DFT results

crystal; symmetry; system; experimental value; method; remark; result
Hf2SnPtSe8; P2/m; uniaxially strained by +2.4% along [100], zero transverse strain; -; rVV10; -; "density of states within about 0.4 eV of the Fermi level 0.288 states/eV per atom; energy relative to the unstrained cell 3.825 meV/atom; uniaxial stress, positive in tension 2.016 GPa"
B4PAs2Sb; R3m; +1% biaxial strain parallel to (11-20); -; r2SCAN; -; lowest optical phonon at the zone centre (negative if imaginary) 94.17 cm⁻¹
SrB2C2; I4/mcm; -; -; r²SCANh; -; theoretical smallest direct gap 1.349 eV
MnNi2Ga; P4/mmm; -; MnNi2Ga (Fm-3m): ordered moment = 3.05 μB (for Mn, 220 K, powder neutron diffraction); BLYP; -; "density of states within about 0.2 eV of the Fermi level 0.603 states/eV per atom; mean Fermi velocity 3.201 10⁵ m/s; spin polarisation near the Fermi level -49.95 %; largest spin moment on one atom 3.353 μB"
ZrV3P2; I4mm; -; -; LAK; -; density of states within about 0.2 eV of the Fermi level 0.705 states/eV per atom
YbNi2Si2; I4/mmm; -; -; r2SCAN; -; volume 14.7 Å³/atom
BaO2; Cmcm; -; -; r²SCAN0; -; theoretical smallest direct gap 5.283 eV
RbKCa2As2; P4mm; on the lattice of RbKCa2P2; -; GW (G0W0@HSE06); -; theoretical band gap 2.72 eV
TaRhCu2; I-4m2; -; -; PBEsol; without LO-TO splitting; highest zone-center phonon 228 cm-1
Ni5Pb; R32; -; -; HSE06; doubtful; formation energy 0.07 eV/atom
Cs2SnCl4Br2; C2/m; -; -; r2SCAN; -; mean distance from the Sn site to its 6 nearest neighbours 2.514 Å
LuTaS4; P2/c; -; -; MACE-MPA-0 (machine-learned potential); -; volume 21.3 Å³/atom
PtNi3; R-3m; strained +4.5% in shear between [1-100] and [0001]; -; HSE06; doubtful: the cell isn't fully relaxed; theoretical band gap 0.00 eV
YbNi4Cd; F-43m; -2% biaxial strain parallel to (111); -; HISS; -; volume 13.8 Å³/atom
ZnTlAlSeS2Te; P1; -; -; PBEsol; doubtful; static dielectric constant 15.0
L10 TaIr; -; -; -; HSE06; -; lowest optical phonon at the zone centre (negative if imaginary) 125.8 cm⁻¹